Simulation summary

amorphous In-Ga-Zn oxide (In:Ga:Zn = 3:1:1), O atom (bonded to 3 In and 1 Ga; to 3 In without the defect; 3.72 Å from the defect) at an O vacancy (charge +2; the missing O was bonded to 1 In and 2 Ga; nearest metals Ga at 2.0 Å, In at 2.1 Å, Ga at 2.3 Å, Zn at 2.7 Å and In at 3.4 Å) | HSE06 on r2SCAN geometries (remark: such values missed their lab check; a learned potential made the glass) | quadrupole coupling C_Q of ¹⁷O: 1.97 MHz
gas-phase reaction SbEt3 → SbEt2 + Et | r2SCAN-D4//PBE0-D3(BJ) | bond dissociation enthalpy at 298 K: 210.2 kJ/mol
Sr + Ag system (two neutral atoms in free space), for the lowest-energy unrestricted determinant found | scalar-relativistic r2SCAN | net number of unpaired spins (2.4 Å apart): 1 | net number of unpaired spins (2.6 Å apart): 1
B2 rhodium aluminide | rev-vdW-DF2 (remark: not checked against measurements) | harmonic free energy of formation at 200 °C: -1.048 eV/atom | harmonic free energy of formation at 300 °C: -1.043 eV/atom | harmonic free energy of formation at 400 °C: -1.039 eV/atom
gas-phase reaction InMe2(NMe2) → InMe(NMe2) + Me | CCSD(T)//PBE0-D3(BJ) (remark: not checked against measurements) | bond dissociation enthalpy at 298 K: 268.3 kJ/mol
gaseous CrF2⁺, cation of: chromium difluoride | ωB97M-V//ωB97X-D3(BJ) | ground-state spin multiplicity: 4
the reaction SiH3Cl* → SiH2Cl* + H* on Si-terminated C54-TiSi2(111) precovered with 10.3 Cl per nm², 1.36 nm² cell | optB88-vdW//rev-vdW-DF2 (remark: not checked against measurements; the surface itself rearranges; the layer rearranges into a lower form than its reference; an adsorbed state may be short-lived; the layer has a lower arrangement that the search missed; may include a further rebuilding of the surface) | reaction energy (each species adsorbed separately): -0.13 eV
bare monoclinic HfO2(-111), C atom (bonded to 3 H and Ga; C-Ga 1.96 Å) of intact adsorbed GaMe3, coverage 0.76 per nm² | r2SCAN ΔSCF on r2SCAN+rVV10 geometries (remark: its lab check passed, but had no case like this) | core-level C 1s binding energy (from the vacuum level of the adsorbate-free surface, calibrated to one measured line): 288.36 eV